Formula  Space group  Case  Method  Remark  Result
ScFe4P2  P42/mnm  -  PBEsol  -  average DOS within approximately ±0.4 eV of the Fermi level 0.973 states/eV per atom; spin polarization near the Fermi level -6.43 %; largest on-site spin moment 0.651 μ_B
tetragonal AlLa₂OSr  P4/mmm  neutral lanthanum vacancy (VLa), 30-atom cell  r²SCAN  -  average DOS within approximately ±0.4 eV of the Fermi level 0.506 states/eV per atom
Hf4SiN3  P63/mmc  -  v2-sregTM  -  average DOS within approximately ±0.4 eV of the Fermi level 0.365 states/eV per atom
cubic Cr₄MoNb  F4̄3m  tungsten replacing molybdenum (WMo), 1 in 4  HSE06  -  average DOS within approximately ±0.4 eV of the Fermi level 0.879 states/eV per atom
tetragonal CoPd₆Zn  P4/mmm  neutral cobalt vacancy (VCo), 32-atom cell  PBEsol  -  average DOS within approximately ±0.4 eV of the Fermi level 1.108 states/eV per atom; spin polarization near the Fermi level -25.57 %; cell spin magnetic moment 9.112 μ_B; largest on-site spin moment 2.085 μ_B
L12 MnNi₃  -  beryllium replacing manganese (BeMn), 1 in 8  PBEsol  -  average DOS within approximately ±0.4 eV of the Fermi level 1.132 states/eV per atom; spin polarization near the Fermi level 14.40 %; cell spin magnetic moment 32.26 μ_B; largest on-site spin moment 3.071 μ_B
cubic Ba₂CaO₆Ru  Fm3̄m  -  PBEsol+SOC  not the ground state  average DOS within approximately ±0.4 eV of the Fermi level 0.414 states/eV per atom; largest on-site spin moment 1.156 μ_B; largest orbital moment magnitude on any atom 0.065 μ_B
tetragonal Au₄In₂SbSn  I4/mmm  bismuth replacing tin (BiSn), 1 in 4  SOGGA  -  average DOS within approximately ±0.4 eV of the Fermi level 0.422 states/eV per atom